ωB97X-V run on encounter complex of ReCl5 and (CH3)3CNH2 in the gas-phase protolysis yielding Re((CH3)3CNH)Cl4 and HCl, spin triplet finished: total Hirshfeld charge of the reactant 1 fragment = -0.25 e, net spin population on the first reactant fragment = 1.98